First-principles data

diamond cubic Si (Fd-3m), interstitial Rh, charge 0, spin 1/2, about C2v symmetry, nucleus: Si with 4 Si at 2.34 to 2.39 Å and 1 Rh at 2.50 Å, 2.5 Å from the atom with the most spin, mean of 2 alike by DD-PBE0 on HSE06 geometries (remark: sensitive to the k-mesh) => site spin magnetisation (Voronoi-cell integration) 0.050 electrons
CHCHCHCHC* + O* → CCHCHCHC* + OH* step on the (101̄5) surface of Ru by rev-vdW-DF2 => C-H separation at the saddle point for the dissociating bond 1.25 Å, r(H···O) of the newly forming bond in the transition structure 1.39 Å, rigid-slab imaginary frequency at the first-order saddle point, given as a positive number 1020 1/cm, net adsorbate charge at the transition state from Bader analysis -1.76 e, ZPE difference between transition state and initial state -0.04 eV
LuOs₂Si₂ (I4/mmm, #139), DFT-r2SCAN optimised crystal structure by HSE06 + Boltzmann transport with a constant mean free path (remark: the same calculation in r2SCAN missed its lab check) => apparent carrier conc. n_Hall at 295 K (from magnitude of avg. R_H) 2.97 ×10²² cm⁻³, Hall mobility per nm of mean free path at 295 K 1.63 cm2/V·s
wurtzite GaN, substitutional silver on the gallium site, total magnetic moment 2 μB for q = 0 and 1 μB for q = -1 by r²SCAN => total mass-weighted distortion ΔQ (0/-1) 1.33 amu^½ Å, max. atomic displacement, 0/-1 0.08 Å
wurtzite AlN, substitutional chromium on the aluminum site, charge state +1, 2 unpaired electrons, free-carrier scattering neglected, defect concentration 1 × 10²⁰ cm⁻³ by HSE06 (partly with r2SCAN force constants) + T-matrix and Boltzmann transport (remark: the same calculation in r2SCAN missed its lab check on dopants that give free carriers; leaves out scattering by the defect's spin or reorientation) => ⟨τ_ph-def⁻¹⟩ at 2 THz (mass difference only) 0.11 ns⁻¹, ⟨τ_ph-def⁻¹⟩ at 3 THz (mass difference only) 0.65 ns⁻¹, ⟨τ_ph-def⁻¹⟩ at 4 THz (mass difference only) 2.7 ns⁻¹, ⟨τ_ph-def⁻¹⟩ at 6 THz (mass difference only) 37 ns⁻¹, ⟨τ_ph-def⁻¹⟩ at 8 THz (mass difference only) 47 ns⁻¹, ⟨τ_ph-def⁻¹⟩ at 12 THz (mass difference only) 37 ns⁻¹
the gas-phase reaction BCl2 → BCl + Cl by a collision-limit estimate on r2SCAN-D4//PBE0-D3(BJ) (remark: not checked against measurements) => upper bound on log10(k∞/s⁻¹) at 200 °C -26.4, upper bound on log10(k∞/s⁻¹) at 300 °C -19.1, upper bound on log10(k∞/s⁻¹) at 400 °C -14.0
CO-precovered Rh(111) (4.0 CO per nm²) with adsorbed RhCl, 1.01 nm² surface supercell by rev-vdW-DF2 => Bader net charge Q_ads 0.05 e, work function change upon adsorption, ΔΦ -0.48 eV, highest-frequency harmonic mode of the adsorbate 292 1/cm
clean Cu(111) surface, MoCl5 adsorbed on a full inhibitor layer of 3-hexyne (bound by hexyne → C6H9* + ½ H2; 2.7 per nm²), less one molecule per cell,, 1.48 nm² surface unit cell by transition-state theory on rev-vdW-DF2//r2SCAN+rVV10 (remark: not checked against measurements; the inhibitors move aside, over an unknown barrier; with estimated vibrations) => Arrhenius activation energy for molecular desorption (400 °C) 2.49 eV, log10(k_des/s⁻¹) for molecular desorption at 250 °C -6.3, log10(k_des/s⁻¹) for molecular desorption at 400 °C -1.0, log10(k_des/s⁻¹) for molecular desorption at 550 °C 2.4
a-In-Ga-O (cation ratio In:Ga = 3:1), O atom (bonded to 3 In and 1 Ga; 2.80 Å from the defect) at interstitial H (charge -1; as H on metal; nearest metals Ga at 1.5 Å, In at 2.3 Å, In at 2.5 Å, In at 3.3 Å and Ga at 3.4 Å) by HSE06 on r2SCAN geometries (remark: such values missed their lab check; a learned potential made the glass; usually not the lowest form at this charge; includes a lasting rearrangement of the glass; the sign means little, as η is near 1) => C_Q(¹⁷O) 2.73 MHz
zinc-blende SiGe (F4̄3m, #216), substitutional iron on the silicon site, ordered alloy, total magnetic moment 5 μB for q = -1 and 4 μB for q = -2 by HSE (remark: such barriers missed their lab check, and real ones can be far lower) => height of the crossing point above the initial-state minimum in the configuration coordinate diagram, electron capture at q = -1 0.23 eV, Marcus barrier height for electron trapping at the defect with charge -1 0.22 eV
gaseous InHI2, name: hydridodiiodoindium by CCSD(T)//ωB97X-D3(BJ) (remark: not checked against measurements) => vertical ionization potential 9.44 eV, adiabatic ionisation potential (AIP) 9.13 eV, AEA 1.84 eV
H_i point defect near the interface of a-Al₂O₃ on a-InGaZn₄O₇, depth of 1.5 Å in amorphous Al₂O₃ from interface 2, 1 O neighbor(s) in charge state +1, 2 Al neighbor(s) in charge state -1 by HISS (remark: one site in one model; its depth differs with its charge; the same calculation in HSE06 missed its lab check) => U_eff = E(q+1) + E(q−1) − 2E(q) at q = 0 -3.99 eV
a-Ga-Zn-O (cation ratio Ga:Zn = 1:1), O vacancy (charge +1; the missing O was bonded to 2 Ga and 1 Zn; nearest metals Ga at 1.9 Å, Ga at 1.9 Å, Ga at 3.5 Å, Ga at 3.6 Å and Zn at 3.6 Å) by r²SCAN (remark: not checked against measurements; a learned potential made the glass; the structure isn't a minimum in HSE06; this form is never the stable one in HSE06) => second-moment width √M_2 of the full In, Ga and H ESR hyperfine envelope 65.9 mT, standard deviation σ of the entire In, Ga and H hyperfine pattern in ESR after removing the nucleus with the largest contribution 23.2 mT, spin participation ratio (as a fraction of a cell of about 160 atoms) 0.044
Ti adatom on a freestanding InSe monolayer by HSE (remark: a charge is only barely stable; such values missed their lab check) => acceptor ionization energy (0/−) 2.23 eV, transition level ε(0/−) measured down from the CBM 0.04 eV, vacuum-referenced (0/-1) charge transition level -4.20 eV
amorphous SiO₂ surface bearing 4.1 OH groups per nm², tetrakis(dimethylamido)hafnium adsorbed on a full inhibitor layer of 1,3-diisopropylimidazol-2-ylidene (bound by IiPr + H* → C9H17N2*; 0.7 per nm²), 1.45 nm² surface unit cell by optB88-vdW//r2SCAN+rVV10 (remark: not checked against measurements; includes a rearrangement of the surface; one patch of a glass that a learned potential made; the slab has a lower form) => adsorption energy for molecular (undissociated) adsorption, negative if favourable -1.61 eV
one Mo atom on a substrate-free 1T-HfSe₂ single layer with an isolated Se vacancy in the upper atomic plane of Se by r2SCAN+rVV10 (remark: this method missed its lab check) => E_sheet + E_free atom − E_sheet+atom at the most stable site 3.26 eV, saddle-point energy for passing through, measured from the free-atom limit -1.46 eV, energy at the most stable site relative to bulk Mo 2.73 eV, energy of the penetration transition state referenced to bulk Mo 4.53 eV, energy at the most stable site relative to an adatom on the pristine sheet -0.52 eV, energy of the penetration transition state referenced to the adatom on the pristine sheet 1.27 eV
WO₃ (P2₁/c, #14), nitrogen interstitial defect by r2SCAN with HSE06 band edges (remark: a lower state may be missing) => ZPL energy for hole capture by the +1 charge state 1.67 eV, E_rel (h⁺ capture at q = +1) 1.21 eV
180° polarization domain wall on the (010) plane of orthorhombic ZrO₂ (space group No. 29, Pca2_1), with the tetragonal pattern reversed and the polar layers in register, which is locally Pbca, strained across the polar axis by 0% along a and +3% along b by r2SCAN+rVV10 => average zirconium bond length within a domain 2.175 Å, mean bond length d_av of Zr in the domain-wall layer 2.172 Å, avg. Zr bond length, DW migration TS 2.164 Å
Y₅Pt₃ (P6₃/mcm, #193), DFT-r2SCAN optimised crystal structure by r2SCAN + Boltzmann transport with a constant mean free path (remark: this method missed its lab check; the mean Hall coefficient's sign depends on the scattering that is assumed; the bands' parts of the mean Hall coefficient nearly cancel, so unequal scattering could change even its sign; so anisotropic that a polycrystal's value can lie far from the mean) => low-field Hall coefficient R_0 for H ∥ a at T = 295 K -0.162 ×10⁻¹⁰ m³/C, R_H (ordinary, B → 0, B ∥ c, T = 295 K, negative if electron-like) 0.948 ×10⁻¹⁰ m³/C, ordinary R_H at 295 K (low-field limit, directional average, negative if electron-like) 0.208 ×10⁻¹⁰ m³/C
GaN (wurtzite), Gd content 33.3% of cation sites, unstressed single-domain crystal, disorder represented by a single Ga₃₂Gd₁₆N₄₈ quasirandom cell by r2SCAN+rVV10 (remark: not checked against measurements) => e33 1.59 C/m2, e31 -0.68 C/m2, e15 -0.39 C/m2, e31,eff of a substrate-clamped thin film -1.51 C/m2
the aqueous oxidation of the Si-Si bond of SiF-Si under the dimer of a nine-atom cage cut from Si(100) and capped with H (a cluster model of silicon) by H2O2, 3 further explicit waters, etchant at 1 mol/L, multistep oxidation by ωB97M-V/SMD//B3LYP-D4 (remark: this method missed its lab check) => Gibbs energy change ΔG for forming the prereaction complex from the separated reactants at 25 °C 27.0 kJ mol⁻¹, G(TS1) − G(separated reactants) for Si–O bond formation with H transfer at 25 °C 72.7 kJ mol⁻¹, relative Gibbs energy of the intermediate adduct (25 °C, separated reactants taken as zero) 67.1 kJ mol⁻¹, Gibbs free energy of TS2 (Si–O bond formation, Si–Si and O–O bond cleavage, 2 H transfers) relative to the separated reactants at 25 °C 84.5 kJ mol⁻¹, G_rel of the product complex (25 °C, reference: infinitely separated reactants) -486.3 kJ mol⁻¹
gaseous InH(OtBu), name: (tert-butoxo)hydridoindium by B2GP-PLYP-D3(BJ)//ωB97X-D3(BJ) (remark: not checked against measurements) => vertical ionization potential 7.57 eV, adiabatic ionisation potential (AIP) 6.63 eV, vertical electron affinity 1.31 eV, AEA 1.82 eV, negative-ion vertical detachment energy 2.21 eV
amorphous Al₂O₃ surface bearing 7.2 OH groups per nm², reaction Mo(CO)6 → Mo(CO)5* + CO at a full inhibitor layer of (dimethylamino)trimethylsilane (bound by SiMe3(NMe2) + H* → SiC3H9* + C2H7N; 2.7 per nm²), less one molecule per cell,, A = 1.11 nm², P = 10 Pa by transition-state theory on r2SCAN+rVV10 (remark: not checked against measurements; one patch of a glass that a learned potential made; the slab has a lower form; with estimated vibrations) => log10 of the net rate per site in s⁻¹ at 150 °C, ignoring competing reactions -9.1, log10 of the net rate per site in s⁻¹ at 250 °C, ignoring competing reactions -7.6, log10 of the net rate per site in s⁻¹ at 350 °C, ignoring competing reactions -6.5
amorphous InGaZnO₄ quenched at 3 K/ps, O atom (bonded to 3 In and 1 Zn; 3.05 Å from the defect) at an O vacancy (charge 0; the missing O was bonded to 1 In, 1 Ga and 2 Zn; nearest metals Ga at 1.5 Å, Zn at 1.5 Å, In at 2.2 Å, Zn at 2.5 Å and Zn at 3.6 Å) by r²SCAN (remark: not checked against measurements; a learned potential made the glass; with the core hole its sign may differ) => initial-state oxygen 1s core-electron binding energy minus its mean value in the film without defects 0.16 eV, initial-state ΔBE(O 1s) vs. the same atom without the defect -0.12 eV
a-Si₃N₄ with 4.3 NH₂/nm² and 4.3 NH/nm², tricarbonyl(trimethylenemethane)ruthenium adsorbed on a full inhibitor layer of butyltrihydroxysilane (bound by Si(nBu)(OH)3 + NH2* → SiC4H11O3* + NH3; 3.4 per nm²), 1.16 nm² surface unit cell by transition-state theory on r2SCAN+rVV10 (remark: not checked against measurements; one patch of a glass that a learned potential made; the slab has a lower form; with estimated vibrations) => log10(k_des/s⁻¹) for molecular desorption at 150 °C 12.4
4H-SiC (P63mc), P on Si's site next to a vacancy of Si, 4H polytype, charge 0, spin 3/2, on the hexagonal site of Si and the quasi-cubic site of Si, about Cs symmetry, nucleus: C with 3 Si at 1.83 to 1.84 Å, with the most spin by PBEsol on HSE06 geometries => ¹³C isotropic hyperfine parameter a_iso 33.0 MHz, anisotropic ¹³C HFC A_aniso (A∥ = A_iso + 2A_aniso) 17.2 MHz, site spin magnetisation (Voronoi-cell integration) 0.614 electrons
FeCl₂(101̄4), reaction Fe(CO)* + 2 Cl* → Fe vacancy + FeCl2(CO)(g) at a top Fe atom (originally bonded to 5 Cl), surface unit cell of 1.50 nm² by r2SCAN+rVV10 (remark: not checked against measurements; another spin state is close in energy; includes a rearrangement of the surface; the vacancy's form may be peculiar to r2SCAN+rVV10) => desorption energy (E_des) of the etch product 2.07 eV
CuAu-I GaAlAs₂, substitutional germanium on the gallium site, ordered phase of the alloy, optimal growth conditions for incorporation, chemical potentials of 0 eV (Ge) and -0.79 eV (Ga) relative to their elemental references by r2SCAN with HSE06 band edges (remark: not checked against measurements) => energy of formation for net charge +1 with the electron chemical potential at the VBM -0.52 eV, energy of formation for net charge -1 with the electron chemical potential at the VBM 2.94 eV, midgap formation energy 0.41 eV
gas-phase dissociation Ir(OMe)2 → Ir(OMe) + OCH3 by ωB97M-V//ωB97X-D3(BJ) (remark: not checked against measurements; a ground state's spin is unsure) => bond dissociation energy at 0 K 3.46 eV
wurtzite ZnO with Mg on 8.33% of the cation sites, stress-free, one quasi-random Zn44Mg4O48 cell by HSE (remark: not checked against measurements) => longitudinal acoustic velocity along c (open circuit) 6.55 km s⁻¹
free-standing rs-MgO(100) (bulk space group Fm-3m, thickness of 8 cation layers), 2 by 2 cell, each surface having taken up 2 NH₃ for every 35 Å² by LDA on r2SCAN+rVV10 geometries (remark: not checked against measurements) => surface energy γ (mean of both faces, relative to the crystal and free NH3 at 0 K) 0.5 J m-2, energy relative to the bulk rock salt (Fm-3m) phase and free NH3 at 0 K 70.4 meV per cation, binding energy per adsorbed NH₃ relative to the pristine film (negative for favorable binding) -0.743 eV
surface reaction CH₃CH(CH)CH₃_ads → CH₃CH(C)CH₃_ads + H_ads on CoAl(110), Al/Co termination by optB88-vdW//rev-vdW-DF2 (remark: not checked against measurements) => reaction energy relative to isolated adsorbed species, without coadsorbate interactions -0.77 eV